At the r2SCAN+D3(BJ) level, Pt3Se4Te2 (space group P3m1) (+1.6% uniaxial strain along [11-20]) shows a volume of 21.9 Å³ per atom. According to DFT-PBEsol, Ti2LiSn (space group Cmmm) has a near-Fermi-level density of states (DOS, window half-width ≈ 0.4 eV) of 1.070 states/eV per atom and a Γ-point frequency of the computational cell's topmost phonon branch of 414.8 cm⁻¹. According to GLLB-SC, Pb2Se3S (space group Pm) has a hole effective mass m_h* harmonically averaged over directions of 0.369 m_e. At the DFT-PBEsol level, Fe4Ni5 (space group I4/mmm) shows an elastic stiffness coefficient c13 of 185.7 GPa, an elastic stiffness coefficient c33 of 260.6 GPa, an elastic stiffness coefficient c44 of 112.2 GPa, a maximum spin magnetic moment on a single atom of 2.643 Bohr magnetons, a Poisson's ratio from the Hill-averaged bulk and shear moduli of 0.340 and a speed of sound (longitudinal, polycrystalline) of 5.935 km/s. According to DFT-r2SCAN, β-TeO3 (-1% biaxial strain in the (0001) plane) has an ε_⊥ (normal to the (0001) plane) of 0.623 %. At the DD-RSH-CAM level, Mg3Zn2Se2Te3 (space group R3m) (+3% biaxial strain in the (10-10) plane) shows a calculated bandgap energy of 2.10 eV. According to LAK, Ge (space group R-3m) (remark: doubtful) has a near-Fermi-level density of states (DOS, window half-width ≈ 0.4 eV) of 0.563 states/eV per atom. According to DFT (LDA), In2Al5Sb4As3 (space group R3m) has a volume of 27.2 Å³ per atom. According to DFT-HSE06, ZnSiN2 (space group I-42d) has a calculated bandgap energy of 4.58 eV. At the DFT-PBEsol level, LaIr2Zn2B (space group P4/mmm) shows a K_0 of 160 GPa. At the DFT-r2SCAN level, Pd2InHf (space group P4/mmm) shows a ΔH_f of -0.68 eV/atom. At the rVV10 level, Zr2HfS2Se4 (space group P3m1) shows a ΔH_f of -1.44 eV/atom. At the DFT-r2SCAN level, Cr2O (space group P-3m1) (on the lattice of V2O) shows a mean NN distance of 2.094 angstrom and a Cr-site bond length averaged over the 3 nearest neighbours of 2.094 angstrom. At the PET-OMat-S (machine-learned potential) level, Pt2NiCuAl2 (space group R3m) (+2.25% shear strain between [1-100] and [11-20]) shows an E(ε) − E(0) of 0.319 meV per atom and a shear stress σ_s of 0.239 GPa. At the DFT-r2SCAN level, Co2RuSi2 (space group I4/mmm) (+2% biaxial strain in the (001) plane) shows a magnetization M of 0.37 μB per atom. According to PET-OMat-S (machine-learned potential), cubic Sr2Si (space group Fm-3m) has a lattice thermal conductivity at 300 K, averaged over x, y and z of 6.531 W/mK and a Tr(κ_L)/3 at 300 K with zero isotopic mass variance of 6.588 W/mK.